| formula | symmetry | observed | method | heat of formation [eV per atom] |
|---|---|---|---|---|
| ReSi | P213 | formation enthalpy = -52.7 kJ/mol (298 K) | r²SCAN | -0.29 |